{"compound": "diffusion of the interstitial O along the coincidence interface of Si-terminated NiSi2(111) with Si-terminated 3C-SiC(111)", "system": "matched at 9:13 surface cells, rotated by 13.9°, SiC strained by 2.9% and 2.9%", "method": "GGA-PBEsol", "remark": "the same calculation in r2SCAN missed its lab check; an idealized interface", "defect segregation energy, E_seg, from the NiSi₂ bulk to the boundary (negative for attraction) [eV]": -2.03}